We ran r²SCAN on Mg5Au2In2 (Cmce) and found that its shortest Mg–Au distance is 2.69 Å and its shortest Mg–In distance is 2.97 Å.